Computed values

compound	space group	case	functional	remark	nearest-neighbor distance averaged over all atoms [Å]	film thickness (nucleus to nucleus) [Å]	shortest interatomic contact [Å]
RbCuBr3	Pbcn	(010) surface, 12.2 Å film	PBEsol	not the ground state	2.642	9.845	2.446
dimagnesium stannide	P-62m	(10-10) facet, thickness t = 9.7 Å	LDA	-	3.030	8.174	2.979
rock-salt yttrium monobismuthide	Fm-3m	(0 0 1) facet, thickness t = 9.4 Å	PBEsol	-	3.064	6.473	3.005
As2MnY	P4/nmm	(1 0 0) facet, thickness t = 3.9 Å	PBE	-	2.523	2.834	2.360